## wurtzite AlN in P6_3mc, #186, Be(Al)-Hf(Al), defect charge -1, electron spin 1/2, point symmetry ~C1
r2SCAN on HSE06 geometries results
net spin magnetization summed over all Al sites: 0.31 electrons
net spin magnetization summed over all Be sites: 0.00 electrons
net spin magnetization summed over all Hf sites: 0.37 electrons
net spin magnetization summed over all N sites: 0.31 electrons

## GaInO4Zn in P2/m, #10, Co(Ga), Ga and Zn ordered in rows, charge -1, spin 3/2, about Cs symmetry, nucleus: Zn with 4 O at 1.94 to 2.01 Å, 3.31 Å from the atom with the most spin, mean of 2 alike
r2SCAN on HSE06 geometries results
∫(ρ↑ − ρ↓) dV over the atom's Voronoi cell: 0.004 electrons

## otherwise clean InN(11-20) surface, reaction CH3* → CH2* + H* (decomposition of an adsorbed fragment; the group's H moves to a surface N atom that is three or more bonds from its site, and its C atom bonds to a surface In atom that is two bonds from its site) at two bonded surface atoms (In-CH3 and N-H), slab model with a 1.40 nm² lateral cell
transition-state theory on HSE06-D3(BJ)//r2SCAN+rVV10 results
remark: r2SCAN+rVV10 missed its lab check on barriers
log10 of k in 1/s for the activated step at a temperature of 400 °C: 2.1
log10 of k in 1/s for the activated step at a temperature of 550 °C: 4.1
log10 of k in 1/s for the activated step at a temperature of 700 °C: 5.5

## self-trapped holes (a peroxide at charge +2) in amorphous Ga-Zn oxide (Ga:Zn = 1:5), at most a few Å from an O site at E_VBM, starting coordination 1 × Ga (r = 1.89 Å) + 3 × Zn (r = 2.02, 2.08, 2.16 Å)
DFT (r2SCAN) results
remark: a learned potential made the glass; not checked against measurements, and a related check on crystals missed; a single hole may be bound too weakly; one site in one model; includes a lasting rearrangement of the glass; a lower form of another sort isn't counted
transition level ε(2+/+) measured down from the CBM: 0.56 eV
transition level ε(2+/+) measured from the VBM: 0.81 eV

## RhAl in Pm-3m, Y migration by the vacancy mechanism, on Rh's site, paired with a vacancy of Rh
DFT (r2SCAN) results
net atomic charge of Y from Bader analysis, lowest-energy state: 1.33 e
magnetic moment of Y in the lowest-energy state: 0 μB
ground-state relaxation volume: 11.7 Å3
d_min(Y-Al) in the lowest-energy configuration: 2.75 Å
d_min(Y-Rh) in the lowest-energy configuration: 2.87 Å

## baddeleyite-type HfO2, Lu(Hf)-Nb(Hf), charge -1, spin 1/2, about C1 symmetry, nucleus: Hf with 7 O at 2.04 to 2.24 Å, 3.41 Å from the atom with the most spin
hybrid DFT (HSE06) results
remark: hardly checked against measurements for such a metal; the isotropic part lacks core polarization
¹⁷⁷Hf Fermi contact hyperfine interaction: 18.2 MHz
dipolar ¹⁷⁷Hf hyperfine coupling constant T (A∥ = a_iso + 2T): 0.40 MHz

## amorphous In-Ga-Zn oxide (In:Ga:Zn = 5:1:6), O atom (bonded to 3 In; 2.65 Å from the defect) at an O vacancy holding one H (charge -1; as H on metal; the missing O was bonded to 3 In and 1 Ga; nearest metals In at 2.2 Å, In at 2.6 Å, Ga at 2.7 Å, In at 2.8 Å and In at 3.3 Å)
LAK on r2SCAN geometries results
remark: such values missed their lab check; a learned potential made the glass; it may ionize in a larger cell; metals trap two of the electrons, and in HSE06 such forms are almost never as stable as charge +1
C_Q(¹⁷O): 3.98 MHz

## diamond cubic Si, Bi(Si)-S(Si), lowest formation energy configuration for each q
DFT (r2SCAN) results
transition level ε(+/0) measured from the VBM: 0.68 eV
pressure derivative of the (+1/0) level position above the valence-band maximum: -6 meV/GPa
∂(E_CBM − ε(+1/0))/∂P: -12 meV/GPa

## clean NiAl(110) surface, ordered monolayer of the phosphonic acid C6H2F5O3P (R-PO(OH)2 → RPO3H* + ½ H2, R = pentafluorophenyl), molecular coverage 4.33 nm⁻², 2 per periodic cell
BEEF-vdW on rev-vdW-DF2 geometries results
remark: this kind of calculation missed its lab check; such changes were mostly too negative
work function shift ΔΦ on coating: -0.33 eV

## coherently strained Al0.25Ga0.75N on GaN(0001), Al atom (bonded to 4 N at 1.84 to 2.21 Å; 2.7 Å from the defect's centre; 0.8 Å into the Al0.25Ga0.75N from the interface at the Ga face (0001) of GaN) at an N vacancy (charge +3; 3.5 Å into the Al0.25Ga0.75N from the interface at the Ga face (0001) of GaN) in a stack
HSE06 ΔSCF results
remark: atoms' shifts narrowly missed their lab check; one small model of the interface; the alloy is an ordered stand-in; the frozen core made Al's shifts 12% off in test molecules
Al 2p CLS vs. the same atom with the defect absent: 1.56 eV

## surface step CH2C(O)O* + O* → CHC(O)O* + OH* on the (111) face of platinum
rev-vdW-DF2 results
transition-state C–H bond length for the bond being broken: 1.34 Å
d_TS(H-O), forming bond: 1.25 Å
transition-state imaginary-mode wavenumber with immobile slab atoms, sign dropped: 1292 cm⁻¹
net Bader charge of the adsorbate at the transition state: -0.95 e
ZPE difference between transition state and initial state: -0.16 eV

## Si0.5Ge0.5(100)(2×1) with two F per dimer (one on each atom), etch step (*GeF)(*Si)2SiF + HF(g) → (*Si)2SiF2 + *GeHF (HF breaking the Si-Ge dimer bond), 1.22 nm² surface cell, reaction at Si breaking its 2.47 Å bond, initial-state bond distances 1.60 Å (F), 2.35 Å (Si), 2.36 Å (Si) and 2.47 Å (Ge)
HSE06-D3(BJ)//r2SCAN+rVV10 with a ωB97M-V cluster correction results
remark: not checked against measurements; one random arrangement of the alloy
pre-reaction adsorption energy (negative = favorable): -0.50 eV

## a single Sn adatom on bare α-Al2O3(0001)
r2SCAN+rVV10 results
remark: this method missed its lab check on barriers
E_a for hopping along the fast-diffusion direction: 0.373 eV

## amorphous In-Ga mixed oxide with a molar In-to-Ga ratio of 1:2, In atom (bonded to 4 O; to 5 O without the defect; 2.73 Å from the defect) at an O vacancy holding two H (charge +2; as one H on metal and a hydroxyl; the missing O was bonded to 2 In and 1 Ga; nearest metals Ga at 1.9 Å, In at 2.7 Å, Ga at 3.0 Å, Ga at 3.2 Å and In at 3.4 Å)
LAK on r2SCAN geometries results
remark: such values missed their lab check, which had only other elements; a learned potential made the glass
¹¹⁵In quadrupolar coupling constant C_Q: 281 MHz

## gaseous BH(NH2)2, name: diaminoborane
binary-encounter-Bethe (BEB) theory on G0W0 levels//ωB97X-D3(BJ) results
remark: this method missed its lab check
maximum total electron-impact ionization cross section: 7.86 Å²

## rhombohedral FOY in R-3m, #166, Ag(i), dopant-favourable growth limit, μ_Ag − μ_Ag(elemental) = 0 eV
r2SCAN with HSE06 band edges results
remark: a lower state may be missing; not checked against measurements
formation energy at the VBM for charge state +2: -0.18 eV
formation energy at the VBM for charge state +1: 0.73 eV
formation energy at the VBM for charge state 0: 6.26 eV
formation energy at the VBM for charge state -1: 11.53 eV
defect formation enthalpy with the Fermi energy at midgap: 4.05 eV

## Ge(100)-(2×1), with one H on each dimer atom, C atom (in C2H6Ga; bonded to 3 H and Ga; one of 2 alike) of reacted GaMe3 (split into C2H6Ga (on Ge) and CH3 (on Ge)), coverage 0.78 per nm²
r2SCAN on r2SCAN+rVV10 geometries results
remark: other products may be lower
Bader atomic charge q(C) in the electronic ground state: -0.40 e
atoms-in-molecules (AIM) charge on C with the core vacancy present and its charge counted: -1.24 e
adsorbate Bader electron gain in the core-hole state (overstates charge transfer): 0.35

## reaction W(C6H6)* + O* → W(cyclo[CCHCHCHCHCH])* + OH* on W(110)
RPBE//rev-vdW-DF2 results
remark: this method puts whole depositions too far uphill; an adsorbate's ring lies on the surface, and has nearly left its metal
reaction energy relative to isolated adsorbed species, without coadsorbate interactions: 0.74 eV

## Si3N4/Al0.25Ga0.75N system (polar Al0.25Ga0.75N orientations), Si atom (bonded to 3 N at 1.71 to 1.75 Å; 1.8 Å from the defect's centre; 1.6 Å into the amorphous Si3N4 from the interface at the metal face (0001) of Al0.25Ga0.75N) at an N vacancy (charge +1; 1.2 Å into the amorphous Si3N4 from the interface at the metal face (0001) of Al0.25Ga0.75N) in a stack
HSE06 ΔSCF results
remark: atoms' shifts narrowly missed their lab check; one small model of the interface; the frozen core made Si's shifts 12% too large in test molecules
Si 2p core-electron binding energy shift (ΔCEBE), zeroed at the interior average of the amorphous Si3N4 film without the defect: 0.03 eV

## reaction H2* → 2 H* on Al/Co-terminated CoAl(110) precovered with 14.3 Al per nm², slab area 0.91 × 10⁻¹⁴ cm² per cell
harmonic transition-state theory on rev-vdW-DF2 results
remark: this method missed its lab check on clean surfaces' barriers
log10 of the reverse rate constant in s⁻¹ at 300 °C, per site at unit coverages: 0.0
common logarithm of the reaction probability per molecule striking the surface from the gas at 300 °C: -6.9

## HfSSe stacked AbC CaB on a ZrS2 layer, its S side down and Se side up (S-Hf-Se), stacking order: bottom → top, anions: uppercase, in-plane lattices: strained to match
optB86b-vdW results
remark: not checked against measurements; sensitive to the choice of valence shells
interlayer sliding energy measured from the AbC AbC registry: 75.46 meV per unit cell
interlayer distance between facing atomic planes: 3.470 Å

## a-InGaZnO (In:Ga:Zn = 1:1:2), Ga atom (bonded to 4 O and 1 H; to 5 O without the defect; 2.02 Å from the defect) at an O vacancy with one H 3.1 Å away (charge -1; as H on metal; the missing O was bonded to 1 In, 1 Ga and 2 Zn; the metals nearest to the vacant site are In at 1.7 Å, In at 2.1 Å, Zn at 2.2 Å, Ga at 2.7 Å and Zn at 3.2 Å)
HSE06 on r2SCAN geometries results
remark: such values missed their lab check; a learned potential made the glass; metals trap two of the electrons, and in HSE06 such forms are almost never as stable as charge +1; includes a lasting rearrangement of the glass
C_Q(⁷¹Ga): -30.1 MHz

## the reaction AlFI* → AlI* + F* on Al-terminated D023-ZrAl3(110)
rev-vdW-DF2 results
remark: this method puts whole depositions too far uphill
reaction energy relative to isolated adsorbed species, without coadsorbate interactions: 0.23 eV

## AlSb (F-43m) with Si on 6.25% of the Al sites (1.1×10²¹ cm⁻³), periodic array of neutral dopants, at the undoped r2SCAN+rVV10 lattice, no spin-orbit coupling
HSE06 on r2SCAN geometries results
remark: not checked against measurements; its carriers are neither clearly free nor bound
undoped-host L-valley offset E_L − E_c: 0.191 eV
energy separation of the Γ valley from the lowest conduction band minimum in the undoped crystal: 0.524 eV